First-principles data

| crystal | symmetry | expt. | method | result |
|---|---|---|---|---|
| Tl₃V₅O₁₄ | P31m | - | DFT-r2SCAN | ρ 5.36 g/cm3; decomposition energy ΔEd (compound minus competing phases) -12 meV/atom; crystal binding energy relative to isolated atoms 5.40 eV per atom |
| Mn₂FeAl | Imm2 | - | DFT-r2SCAN | ρ 6.17 g/cm3; decomposition energy ΔEd (compound minus competing phases) 26 meV/atom; crystal binding energy relative to isolated atoms 3.84 eV per atom; Fermi-level density of states 0.42 per eV per atom |
| α-quartz SiO2 | P3221 | density 2.65 g/cm³ (α-quartz (low quartz)), cohesive energy 1851 kJ/mol, or 6.395 eV per atom (quartz, 0 K) | DFT-r2SCAN | ρ 2.63 g/cm3; crystal binding energy relative to isolated atoms 6.47 eV per atom |
| Sn7TaW8O32 | P1 | - | DFT-r2SCAN | ρ 7.71 g/cm3; decomposition energy ΔEd (compound minus competing phases) 65 meV/atom; crystal binding energy relative to isolated atoms 5.91 eV per atom; Fermi-level density of states 0.12 per eV per atom |
| Mn₂₃GeF₄₈ | P1 | - | r²SCAN+U | ρ 3.99 g/cm3; decomposition energy ΔEd (compound minus competing phases) 14 meV/atom |
| Pr₂CuGa₃ | P3m1 | - | DFT-r2SCAN | ρ 6.93 g/cm3; decomposition energy ΔEd (compound minus competing phases) 25 meV/atom; Fermi-level density of states 0.56 per eV per atom |
| SrPd₂Zn₃ | P6/mmm | - | MS2 | ρ 7.66 g/cm3; Fermi-level density of states 0.43 per eV per atom |
| LiHg₂GaS₄ | I4̄2m | - | r²SCAN+rVV10 | ρ 5.58 g/cm3; decomposition energy ΔEd (compound minus competing phases) 26 meV/atom; crystal binding energy relative to isolated atoms 3.00 eV per atom |
| FeCo4Ga | P3m1 | - | DFT-r2SCAN | ρ 8.75 g/cm3; decomposition energy ΔEd (compound minus competing phases) 33 meV/atom; crystal binding energy relative to isolated atoms 4.52 eV per atom; Fermi-level density of states 0.69 per eV per atom |
| Y₇V₈TcO₃₂ | I4̄ | - | DFT-r2SCAN | ρ 4.86 g/cm3; decomposition energy ΔEd (compound minus competing phases) 72 meV/atom; crystal binding energy relative to isolated atoms 6.48 eV per atom |
| CuSn₂Sb₃ | Cc | - | DFT-r2SCAN | ρ 5.81 g/cm3; decomposition energy ΔEd (compound minus competing phases) 19 meV/atom; crystal binding energy relative to isolated atoms 3.00 eV per atom; Fermi-level density of states 0.05 per eV per atom |
| TiSi₂O₆ | C2 | - | r²SCAN+rVV10 | ρ 2.69 g/cm3; decomposition energy ΔEd (compound minus competing phases) 70 meV/atom; crystal binding energy relative to isolated atoms 6.61 eV per atom |
| CsTbMgTe3 | Cmcm | - | r²SCAN+rVV10 | ρ 5.21 g/cm3; decomposition energy ΔEd (compound minus competing phases) -9 meV/atom |
| UTaO5 | P2221 | - | DFT-r2SCAN | ρ 8.42 g/cm3; decomposition energy ΔEd (compound minus competing phases) 20 meV/atom; crystal binding energy relative to isolated atoms 7.26 eV per atom |
| RbAuSnSe3 | P4cc | - | r²SCAN+rVV10 | ρ 5.88 g/cm3; decomposition energy ΔEd (compound minus competing phases) -13 meV/atom; crystal binding energy relative to isolated atoms 3.36 eV per atom |
| LuRu₃B₂ | P6/mmm | - | DFT-PBEsol | ρ 10.93 g/cm3; decomposition energy ΔEd (compound minus competing phases) 40 meV/atom; Fermi-level density of states 0.57 per eV per atom |
| Cd₂Si₂As₃P | C2 | - | DFT-r2SCAN | ρ 4.80 g/cm3; decomposition energy ΔEd (compound minus competing phases) 3 meV/atom; crystal binding energy relative to isolated atoms 3.16 eV per atom |
| VMo₃₁O₄₈ | R3 | - | r²SCAN+U | ρ 6.57 g/cm3; decomposition energy ΔEd (compound minus competing phases) 2 meV/atom |
| InSnSb | P3m1 | - | r²SCAN+rVV10 | ρ 6.83 g/cm3; decomposition energy ΔEd (compound minus competing phases) 110 meV/atom; crystal binding energy relative to isolated atoms 2.99 eV per atom; Fermi-level density of states 0.36 per eV per atom |
| ZrCoP | Pnma | - | DFT-r2SCAN | ρ 7.27 g/cm3; decomposition energy ΔEd (compound minus competing phases) -66 meV/atom; crystal binding energy relative to isolated atoms 5.74 eV per atom; Fermi-level density of states 0.14 per eV per atom |
| Sn₄(CO₃)Br₆·H₂O | P2₁/m | - | r²SCAN+rVV10 | ρ 4.78 g/cm3; decomposition energy ΔEd (compound minus competing phases) 71 meV/atom; crystal binding energy relative to isolated atoms 3.78 eV per atom |
| Nb₃MnFe₈ | R3m | - | DFT-r2SCAN | ρ 8.06 g/cm3; decomposition energy ΔEd (compound minus competing phases) 4 meV/atom; crystal binding energy relative to isolated atoms 5.04 eV per atom; Fermi-level density of states 0.73 per eV per atom |
| KAlF4 | P21/m | - | r²SCAN+rVV10 | ρ 2.95 g/cm3; decomposition energy ΔEd (compound minus competing phases) -2 meV/atom; crystal binding energy relative to isolated atoms 5.06 eV per atom |
| LiZr₃Co₈ | R3m | - | DFT-r2SCAN | ρ 7.72 g/cm3; decomposition energy ΔEd (compound minus competing phases) 49 meV/atom; crystal binding energy relative to isolated atoms 4.86 eV per atom; Fermi-level density of states 1.03 per eV per atom |
| Gd4Mg3Co2 | P2/m | - | DFT-r2SCAN | ρ 6.11 g/cm3; decomposition energy ΔEd (compound minus competing phases) 11 meV/atom; crystal binding energy relative to isolated atoms 3.50 eV per atom; Fermi-level density of states 0.72 per eV per atom |
| Nd3FeO6 | Cmc21 | - | DFT-HSE06 | ρ 6.49 g/cm3; decomposition energy ΔEd (compound minus competing phases) -3 meV/atom |
| Ag32Sn7WSe32 | Cm | - | r²SCAN+rVV10 | ρ 6.67 g/cm3; decomposition energy ΔEd (compound minus competing phases) 59 meV/atom; crystal binding energy relative to isolated atoms 3.24 eV per atom |
| MgIn₂Te₄ | R3̄m | MgIn2Te4 (β-Cu2HgI4 type, I-42m): density 5.39 g/cm³ | r²SCAN+rVV10 | ρ 6.05 g/cm3; crystal binding energy relative to isolated atoms 2.97 eV per atom; Fermi-level density of states 0.144 per eV per atom |
| YAg4Ga3(SO4)8 | C2/m | - | r²SCANh | ρ 4.03 g/cm3; decomposition energy ΔEd (compound minus competing phases) 20 meV/atom |
| AgMg₂AlSe₄ | I4̄2m | - | DFT-r2SCAN | ρ 4.07 g/cm3; decomposition energy ΔEd (compound minus competing phases) -1 meV/atom; crystal binding energy relative to isolated atoms 3.61 eV per atom |
| Pr₁₁Ni₄In₉ | Cmmm | - | r²SCAN+rVV10 | ρ 7.53 g/cm3; decomposition energy ΔEd (compound minus competing phases) -7 meV/atom; Fermi-level density of states 0.59 per eV per atom |
| TmMn4Al8 | I4/mmm | - | DFT-r2SCAN | ρ 5.05 g/cm3; decomposition energy ΔEd (compound minus competing phases) -11 meV/atom; Fermi-level density of states 0.28 per eV per atom |